At the hybrid DFT (HSE06) level, V_O defect in amorphous Ga-Zn oxide, Ga/Zn = 1/1 (O site with 1 Ga + 2 Zn neighbours, averaged over 6 sites) (remark: a learned potential made the glass; not checked against measurements; the RPA puts such levels lower in energy) shows a transition level ε(0/2+) measured down from the CBM of 0.27 eV and a thermodynamic transition level ε(+2/0) measured downwards from the CBM, after any downhill hop in each charge state of 0.26 eV.